Computed values

transition-state theory with Eckart tunneling on CCSD(T)//ωB97X-D3(BJ) predicts that the gas-phase ligand exchange SiH(CH3)3 + SiH2Cl2 → SiCl(CH3)3 + SiH3Cl (remark: not checked against measurements) has a log10 of the high-pressure-limit rate constant (cm³ molecule⁻¹ s⁻¹) at 100 °C of -36.5, a log10 of the high-pressure-limit rate constant (cm³ molecule⁻¹ s⁻¹) at 200 °C of -31.8, a log10 of the high-pressure-limit rate constant (cm³ molecule⁻¹ s⁻¹) at 300 °C of -28.7 and a log10 of the high-pressure-limit rate constant (cm³ molecule⁻¹ s⁻¹) at 400 °C of -26.5. HSE06 gives nitrogen substituting for oxygen in amorphous Ga2O3 (Fermi level at the conduction-band minimum, relative to ½N2 and ½O2) (remark: a learned potential made the glass; not checked against measurements, and a related check on crystals missed; a single hole may be bound too weakly) a formation energy standard deviation among defect sites, charge 0 of 0.21 eV. transition-state theory on r2SCAN+rVV10 gives the reaction [C2H3O2]* + TiCl4 → Cl* + [C2H3O2]TiCl3 at a full inhibitor layer of acetic acid (bound by AcOH + NH2* → C2H3O2* + NH3; 4.3 per nm²) on a-Si3N4 slab terminated by NH2 (4.3 nm⁻²) and NH (4.3 nm⁻²) (1.16 nm² supercell, gas pressure 10 Pa) (remark: not checked against measurements; its edge-sharing tetrahedra may be unusually reactive; one patch of a glass that a learned potential made; the slab has a lower form; with estimated vibrations) a log10 of the pre-exponential factor for the reaction from the adsorbed state in s⁻¹ at 250 °C of 13.1 and a log10 of the rate constant from the adsorbed state in s⁻¹ at 250 °C of -4.0. r²SCAN predicts that H_O (one H on an O site) in amorphous In-Ga-Zn oxide with In:Ga:Zn = 1:3:2 (q = -1, d(H–Ga) = 1.83 Å, d(H–In) = 1.88 Å, d_min(H···O) = 2.47 Å) (remark: a learned potential made the glass; this method's wavenumbers just missed their lab check) has a highest H vibrational frequency in the harmonic approximation of 1324 cm^-1 and a Bader charge on H of -0.48 e. scalar-relativistic LDA predicts that a neutral Sr atom interacting with a neutral Re atom in vacuum (head-on impact, CM-frame energies, lowest electronic state obtained) (remark: not checked against measurements; lacks spin-orbit coupling, which matters here) has a distance of closest approach at 1 eV of 1.941 Å, a distance of closest approach at 3 eV of 1.834 Å, a distance of closest approach at 10 eV of 1.640 Å, a distance of closest approach at 30 eV of 1.429 Å and a distance of closest approach at 100 eV of 1.172 Å. optB88-vdW//rev-vdW-DF2 gives CCCC(ads) on CoSi2(111) with Si termination (remark: the same calculation in rev-vdW-DF2 missed its lab check; the surface itself rearranges) a formation energy relative to CH4(g) and H2(g) of 7.90 eV. PBEsol gives the band of the antisymmetric Ge-H stretch of GeH3 bonded to Si (mixed with the antisymmetric Ge-H stretch of GeH3 bonded to Ge; 2 modes per cell) at the reacting site after the step Ge2H6(g) → GeH3* + GeH3* (at neighbouring atoms of two dimers in one row (bare Si and bare Ge)) on otherwise hydrogen-saturated 2×1 silicon (001) surface (cell area 2.4 nm²) (remark: not checked against measurements; the product may have lower forms; rough, from few k-points) an in-plane infrared intensity Ix + Iy per cell of 100 km/mol. HISS gives an iron-on-hafnium substitution in monoclinic HfO2 (space group P21/c) (μ_tot(q = +1) = 5 μB, μ_tot(q = 0) = 4 μB) (remark: the spin is unsure) a total mass-weighted distortion ΔQ (+1/0) of 3.55 amu^½ Å and a largest single-atom relaxation between charge states +1 and 0 of 0.23 Å. LDA predicts that wurtzite AlN with Zn on 8.33% of the cation sites and Hf on 8.33% of the cation sites (stress-free, one quasi-random Al40Zn4Hf4N48 cell) (remark: the same calculation in r2SCAN+rVV10 missed its lab check) has a basal-plane high-frequency permittivity ε∞,11, 3 ∥ c of 4.94 and a high-frequency dielectric constant parallel to the c axis of 5.26. LAK on r2SCAN geometries predicts that 3C-SiC (F-43m) with Sb on 3.7% of the Si sites (1.8×10²¹ cm⁻³) (periodic array of neutral dopants, at the undoped r2SCAN lattice, no spin-orbit coupling) (remark: not checked against measurements) has a free-electron density normalized to the dopant density (n/N_dop) of 1. r2SCAN+rVV10 predicts that the reaction Si2H6(g) → Si2H5* + H* (dissociative adsorption; Si2H5 goes to the Ge atom and H to the Sn atom) at the two atoms of one dimer (bare Ge and bare Sn) on otherwise H-covered Ge(001)-2×1 (2.56 nm² cell) (remark: this method missed its lab check on barriers; a lower path may exist) has an energy barrier measured from the adsorbed state of 0.79 eV, a saddle-point energy relative to the separated reactants of 0.33 eV, an Ea,rev of 1.70 eV and a maximum uphill energy along the reaction pathway, from any state to any later one of 0.79 eV. RPA@PBEsol//r2SCAN+rVV10 predicts that pyridine adsorbed on TiN(111), with a full layer of NH in the places of the next N (adsorbed without dissociation, 1.08/nm²) (remark: not checked against measurements; an idealized termination) has an energy of adsorption, negative when adsorption is favorable of -0.35 eV. r2SCAN-D4//ωB97X-D3(BJ) predicts that dissociative electron attachment to gas-phase InCl3(NH3) yielding InCl2(NH3)⁻ + Cl (remark: not checked against measurements) has a thermochemical onset at 0 K of 1.35 eV. HISS predicts that interstitial-type H defect near the boundary of non-crystalline HfO2 on non-crystalline InGaZnO4 (amorphous InGaZnO4 layer, 5.4 Å away from interface 2, bonded to 1 oxygen atom(s) when the charge is +1 and 1 when it is -1) (remark: one site in one model; one charge is only metastable; the glass itself may hold the carrier; the H stays a proton, with its electrons on the stack's own atoms; its depth differs with its charge; the same calculation in HSE06 missed its lab check) has a thermodynamic charge-state transition energy (+1/-1) measured from the valence band top of amorphous InGaZnO4 of 3.89 eV. ωB97M-V//r2SCAN+rVV10 gives SiH2Cl2 adsorbed on fluorinated wurtzite ZnO(10-10), with 11.9 F per nm² (coverage 0.75 per nm², reacted: split into SiH2FCl (with F from the surface, unbound) and Cl (on Zn), 1 Si-Cl bond opened) (remark: not checked against measurements; the surface is metastable, as it has a lower form; other products may be lower) an adsorption energy with surface reaction, referenced to the gas-phase molecule (exothermic negative) of -1.47 eV. HSE06 gives N on O's site in amorphous In-Zn oxide (In:Zn = 1:1) (remark: a learned potential made the glass; not checked against measurements, and a related check on crystals missed; a single hole may be bound too weakly) a σ of ε(+1/0) over sites of 0.43 eV, a σ of ε(0/-1) over sites of 0.27 eV, an intersite standard deviation of the height of the (+1/0) level above the top of the valence band of 0.46 eV and an intersite standard deviation of the height of the (0/-1) level above the top of the valence band of 0.31 eV. CCSD(T)//ωB97X-D3(BJ) predicts that gaseous SiCl(NH3) (name: amminechlorosilicon) (remark: not checked against measurements) has a vertical ionization potential of 6.31 eV, an adiabatic ionization energy (AIE) of 6.15 eV, an adiabatic electron affinity EA_ad (anion fragments into a weakly bound complex) of 0.64 eV and an anion vertical detachment energy (anion consists of loosely bound fragments) of 1.63 eV. LAK on r2SCAN geometries predicts that an In atom (neighbours O at 2.02, 2.11 and 2.21 Å; H at 1.75 Å; nearest metal In at 3.19 Å; 1.75 Å from the defect) at an O vacancy holding one H (charge -1; as H on metal; the missing O was bonded to 3 In and 1 Ga; nearest metals In at 2.2 Å, In at 2.2 Å, Ga at 2.6 Å, In at 2.9 Å and In at 3.0 Å) in amorphous In-Ga-Zn oxide (In:Ga:Zn = 4:1:1) (remark: such values missed their lab check, which had only other elements; a learned potential made the glass; metals trap two of the electrons, and in HSE06 such forms are almost never as stable as charge +1; includes a lasting rearrangement of the glass) has a ¹¹⁵In quadrupole coupling C_Q (eQV_zz/h) of -382 MHz and an electric-field-gradient (EFG) asymmetry η of 0.77. HSE06 gives interstitial O in a stack of amorphous SiO2 between TaN(001) electrodes with 4.0 more O per nm² (8.3 Å from the electrode's outer plane at interface 1, in the amorphous SiO2, 8.0×10¹³ per cm²) (remark: one site in one model; the defect moves or rebonds away from this site) a q at EF of the electrode of -2 e, a Bader electron transfer from the defect to the electrode of -0.70, a shortest interatomic distance from the O atom to a bonded neighbor, Si of 1.62 Å and a Q_Bader(O) of -1.67 e. harmonic transition-state theory on r2SCAN+rVV10//rev-vdW-DF2 gives the reaction CNH* → CN* + H* on Ru(0001) (remark: the same calculation in rev-vdW-DF2 missed its lab check on barriers) a log10 kf(200 °C) in s⁻¹ of 6.0, a log10 kf(300 °C) in s⁻¹ of 7.3, a log10 kf(400 °C) in s⁻¹ of 8.3 and a log10 of the reverse reaction rate per site in s⁻¹ at unit coverages and 300 °C of 3.3. r2SCAN+rVV10//rev-vdW-DF2 predicts that the reaction Ir(CH2CHCHCH2)(Cp)* + O* → Ir(cyclo[CCHCHCHCH])(CH2CHCHCH2)* + OH* on Ir(211) (remark: this method puts whole depositions too far uphill) has a reaction energy relative to isolated adsorbed species, without coadsorbate interactions of -1.70 eV. ωB97X-D3(BJ) predicts that gaseous SbF2Br⁻ (doublet, anion of: bromodifluoroantimony) has a shortest centre–ligand Sb–F bond distance of 1.933 Å, a longest center-to-ligand Sb–F distance of 2.025 Å, a Sb–Br interatomic distance of 2.806 Å, a minimum Br-Sb-F angle of 87 degrees, a largest Br–Sb–F bond angle of 173 degrees and a F–Sb–F interatomic angle of 87 degrees. PBEsol gives off-center substitutional C at the Al site in Al3Y (space group P63/mmc) (remark: not checked against measurements) a relative formation energy of C (most stable site = 0) under extreme Al-rich conditions, at which a native defect forms at no energy cost of 2.15 eV, a relative formation energy of C (most stable site = 0) under extreme Y-rich conditions, at which a native defect forms at no energy cost of 1.13 eV and a formation energy relative to the most stable C site, at the midpoint of the chemical potential range of 1.64 eV. r2SCAN+rVV10 gives the reaction Si-O + H2 → Si-H + H-O of one molecule with one Si-O bond in amorphous-phase HfSiO4 (at a typical Si–O–Si linkage of 133°, breaking bond 1.62 Å, target Si bonded to 4 O, leaving O to 2 Si) (remark: a learned potential made the glass) a zero-point shift in the energy of the molecular precursor state at the bond (free gas and empty glass as reference) of 0.07 eV and a transition-state ΔZPE with respect to the free molecule and the bare glass of 0.13 eV.